DFT results

| compound | case | functional | conduction-band effective mass [m_0] |
|---|---|---|---|
| Tl2AlGaSe2Te2 | sheet | DFT (PBE) | 0.17 |